First-principles data

Zr3InN [C2/m, #12] by r²SCAN -> 44 component of the elastic stiffness tensor in Voigt notation 84.7 GPa, 55 component of the elastic stiffness tensor in Voigt notation 52.8 GPa, 66 component of the elastic stiffness tensor in Voigt notation 77.5 GPa, 15 component of the elastic stiffness tensor in Voigt notation -1.5 GPa, 25 component of the elastic stiffness tensor in Voigt notation -18.1 GPa, 35 component of the elastic stiffness tensor in Voigt notation -0.4 GPa
HoMg [Pm-3m, #221] by r²SCAN -> 11 component of the elastic stiffness tensor in Voigt notation 57.2 GPa, 12 component of the elastic stiffness tensor in Voigt notation 39.0 GPa, 44 component of the elastic stiffness tensor in Voigt notation 43.8 GPa
Zn3V2O8 [C2/c, #15] by r²SCAN -> 11 component of the elastic stiffness tensor in Voigt notation 183 GPa, 12 component of the elastic stiffness tensor in Voigt notation 83.8 GPa, 13 component of the elastic stiffness tensor in Voigt notation 80.7 GPa, 22 component of the elastic stiffness tensor in Voigt notation 112 GPa, 23 component of the elastic stiffness tensor in Voigt notation 65.9 GPa, 33 component of the elastic stiffness tensor in Voigt notation 155 GPa
ordered Hg0.2Cd0.8O [C2/m, #12] by r²SCAN -> 11 component of the elastic stiffness tensor in Voigt notation 205 GPa, 12 component of the elastic stiffness tensor in Voigt notation 112 GPa, 13 component of the elastic stiffness tensor in Voigt notation 119 GPa, 22 component of the elastic stiffness tensor in Voigt notation 202 GPa, 23 component of the elastic stiffness tensor in Voigt notation 119 GPa, 33 component of the elastic stiffness tensor in Voigt notation 203 GPa
AgIO3 [Pbca, #61] by r²SCAN+rVV10 -> 11 component of the elastic stiffness tensor in Voigt notation 54.0 GPa, 12 component of the elastic stiffness tensor in Voigt notation 24.3 GPa, 13 component of the elastic stiffness tensor in Voigt notation 34.6 GPa, 22 component of the elastic stiffness tensor in Voigt notation 67.9 GPa, 23 component of the elastic stiffness tensor in Voigt notation 47.9 GPa, 33 component of the elastic stiffness tensor in Voigt notation 80.0 GPa
beta-Dy2B4O9 by r²SCAN -> 24 component of the elastic stiffness tensor in Voigt notation -39.5 GPa, 25 component of the elastic stiffness tensor in Voigt notation 2.4 GPa, 26 component of the elastic stiffness tensor in Voigt notation -15.5 GPa, 34 component of the elastic stiffness tensor in Voigt notation -11.7 GPa, 35 component of the elastic stiffness tensor in Voigt notation -5.9 GPa, 36 component of the elastic stiffness tensor in Voigt notation -12.0 GPa
Cu3Zn4Al [C2/m, #12] by r²SCAN -> 11 component of the elastic stiffness tensor in Voigt notation 220 GPa, 12 component of the elastic stiffness tensor in Voigt notation 95.7 GPa, 13 component of the elastic stiffness tensor in Voigt notation 66.5 GPa, 22 component of the elastic stiffness tensor in Voigt notation 139 GPa, 23 component of the elastic stiffness tensor in Voigt notation 142 GPa, 33 component of the elastic stiffness tensor in Voigt notation 151 GPa
Y4AuTeSe2 [P2/m, #10] by r²SCAN+rVV10 -> 11 component of the elastic stiffness tensor in Voigt notation 111 GPa, 12 component of the elastic stiffness tensor in Voigt notation 39.6 GPa, 13 component of the elastic stiffness tensor in Voigt notation 58.4 GPa, 22 component of the elastic stiffness tensor in Voigt notation 122 GPa, 23 component of the elastic stiffness tensor in Voigt notation 59.5 GPa, 33 component of the elastic stiffness tensor in Voigt notation 104 GPa